| compound | space group | theory | result |
|---|---|---|---|
| monoclinic Sn6As2TeSe3 | C2/m | r²SCAN+rVV10 | band centre from the Fermi level (filled shells, As 4p) -3.03 eV; electrons per atom (filled shells, Te 5s) 1.7; band centre from the Fermi level (filled shells, Te 5s) -11.59 eV; electrons per atom (filled shells, Te 5p) 4.3; band centre from the Fermi level (filled shells, Te 5p) -3.21 eV; electrons per atom (filled shells, Se 4p) 4.4 |
| Tl2AgMnBr6 | C2/m | r²SCAN+U+rVV10 | band centre from the Fermi level (filled shells, Mn 3d) -3.87 eV; electrons per atom (filled shells, Br 4p) 5.4; band centre from the Fermi level (filled shells, Br 4p) -2.18 eV |
| monoclinic Ce2Cs5Cl12 | C2/m | r²SCAN+U | band centre from the Fermi level (filled shells, Cl 3p) -1.97 eV |
| GdCo5P3 | Pnma | r²SCAN | band centre from the Fermi level (filled shells, P 3p) -5.20 eV |
| Sc2InC | R-3m | r²SCAN | band centre from the Fermi level (filled shells, C 2p) -2.03 eV |
| CsTl6Bi2 | P4/mmm | r²SCAN+rVV10 | band centre from the Fermi level (filled shells, Bi 6s) -10.61 eV; electrons per atom (filled shells, Bi 6p) 3.4; band centre from the Fermi level (filled shells, Bi 6p) -2.06 eV |
| Ta3MoSeS7 | R3m | r²SCAN+rVV10 | band centre from the Fermi level (filled shells, S 3p) -3.38 eV |
| Sn6PSe3S2 | C2/m | r²SCAN+rVV10 | band centre from the Fermi level (filled shells, Se 4p) -3.43 eV; electrons per atom (filled shells, S 3p) 4.6; band centre from the Fermi level (filled shells, S 3p) -3.67 eV |